Ti3TaC2N2 [R-3m, no. 166], (11-20) surface, 6.1 Å film by DFT-PBEsol => D(E) averaged from about 0.2 eV below to about 0.2 eV above EF 0.453 states/eV per atom
Y2Ni2Sn [Immm, no. 71], (010) surface, 5.6 Å film by DFT-r2SCAN => D(E) averaged from about 0.2 eV below to about 0.2 eV above EF 0.697 states/eV per atom
ScPtGe [Pnma], (001) surface, 11.1 Å film by DFT-r2SCAN (remark: doubtful) => D(E) averaged from about 0.2 eV below to about 0.2 eV above EF 0.468 states/eV per atom
LaYCu2Si2, (11-20) film, about 8 Å thick (on the ordered crystal's own axes), with Ni for the outermost Cu by DFT-HSE06 => D(E) averaged from about 0.2 eV below to about 0.2 eV above EF 0.278 states/eV per atom